Calculated properties

1. clean Ir(111) surface, Cl atom (in a molecule with no bond to the surface; bonded to Si; one of 6 alike) of intact adsorbed Si2Cl6, areal coverage of 0.98 per square nanometer: RPBE ΔSCF on r²SCAN+rVV10 geometries (remark: its lab check passed, but had no case like this; at best metastable, as a reacted form is lower) Cl 2p3/2 binding energy (referenced to the Fermi level, calibrated to one measured line) 199.80 eV
2. a-HfO₂ (6.7 OH/nm²), Cl atom (in Cl4Ta; bonded to Ta, and to Hf of the surface) of the adsorbed product of the step O-H* + TaCl5 → O-TaCl4* + HCl, areal coverage of 0.84 per square nanometer: r²SCAN ΔSCF on r²SCAN+rVV10 geometries (remark: its lab check passed, but had no case like this; one small patch, and a learned potential made the glass; the product may have lower forms) Cl 2p3/2 binding energy (referenced to the vacuum level of the adsorbate-free surface, calibrated to one measured line) 203.35 eV
3. dimerized Si(100) (2×1) fully covered by NH₂/H pairs, one per dimer, with the NH₂ groups in line along one side of the row, Cl atom (in ClH2Si; bonded to Si; accepting an H bond from N) of the adsorbed product of the step N-H* + SiH2Cl2 → N-SiH2Cl* + HCl, areal coverage of 0.85 per square nanometer: HSE06 ΔSCF on r²SCAN+rVV10 geometries (remark: its lab check passed, but had no case like this; the product may have lower forms) Cl 2p3/2 binding energy (referenced to the vacuum level of the adsorbate-free surface, calibrated to one measured line) 204.21 eV
4. GaN(101̄0) with one NH₂ adsorbed at each top-layer Ga site and one H at each top-layer N site, Cl atom (bonded to Mo; Cl-Mo 2.32 Å) of intact adsorbed MoO2Cl2, areal coverage of 1.01 per square nanometer: r²SCAN ΔSCF on r²SCAN+rVV10 geometries (remark: its lab check passed, but had no case like this) Cl 2p3/2 binding energy (referenced to the vacuum level of the adsorbate-free surface, calibrated to one measured line) 202.62 eV
5. clean, distorted cubic TaN(100) surface, Cl atom (in ClSi; bonded to Si, and to Ta of the surface) of reacted SiCl2 (split into ClSi (on N and Ta) and Cl (on Ta)), areal coverage of 0.65 per square nanometer: RPBE ΔSCF on r²SCAN+rVV10 geometries (remark: its lab check passed, but had no case like this; the thin slab distorts; the surface is metastable, as it has a lower form; includes a rearrangement of the slab; the slab is probably too thin, so it may be 0.4 eV off; other products may be lower) Cl 2p3/2 binding energy (referenced to the Fermi level, calibrated to one measured line) 199.46 eV
6. clean W(110) surface, Cl atom (bonded to Si) of intact adsorbed SiH2Cl2, areal coverage of 0.88 per square nanometer: PBEsol ΔSCF on r²SCAN+rVV10 geometries (remark: its lab check passed, but had no case like this; at best metastable, as a reacted form is lower) Cl 2p3/2 binding energy (referenced to the Fermi level, calibrated to one measured line) 199.09 eV
7. α-Al₂O₃(0001) with mixed termination after chlorination, 5.1 terminal Cl and 5.1 bridging OH per square nanometre, surface Cl atom (bonded to Hf of the adsorbate; accepting an H bond from O; level with the adsorbate-free surface's top heavy atom) beside the adsorbed product of the step O-H* + Hf(NEtMe)4 → O-Hf(NEtMe)3* + HNEtMe, areal coverage of 0.73 per square nanometer: PBEsol ΔSCF on r²SCAN+rVV10 geometries (remark: its lab check passed, but had no case like this; the product may have lower forms) Cl 2p3/2 binding energy (referenced to the vacuum level of the adsorbate-free surface, calibrated to one measured line) 205.09 eV
8. hydroxylated anatase TiO₂(001) surface (4.7 terminal OH/nm²), Cl atom (bonded to Al; accepting an H bond from O) of intact adsorbed AlMe2Cl, areal coverage of 0.78 per square nanometer: PBEsol ΔSCF on r²SCAN+rVV10 geometries (remark: its lab check passed, but had no case like this; the real surface's full reconstruction is left out; at best metastable, as a reacted form is lower) Cl 2p3/2 binding energy (referenced to the vacuum level of the adsorbate-free surface, calibrated to one measured line) 203.78 eV
9. bare CoSi2(111), ending in a Si-Co-Si trilayer, Cl atom (bonded to Mo, and to Si and Co of the surface; one of 2 alike) of intact adsorbed MoCl5, coverage 0.91 per nm²: r²SCAN ΔSCF on r²SCAN+rVV10 geometries (remark: its lab check passed, but had no case like this; at best metastable, as a reacted form is lower) Cl 2p3/2 binding energy (referenced to the Fermi level, calibrated to one measured line) 198.83 eV
10. α-cristobalite SiO₂(101) surface with 4.9 single silanol groups per nm², Cl atom (in C2H5Cl3W; bonded to W; accepting an H bond from O; one of 3 alike) of the adsorbed product of the step O-WCl4* + BEt3 → O-WEtCl3* + BEt2Cl (earlier: WCl5 binds at O-H and loses Cl as HCl), areal coverage of 0.61 per square nanometer: HSE06 ΔSCF on r²SCAN+rVV10 geometries (remark: its lab check passed, but had no case like this; the product may have lower forms) Cl 2p3/2 binding energy (referenced to the vacuum level of the adsorbate-free surface, calibrated to one measured line) 204.82 eV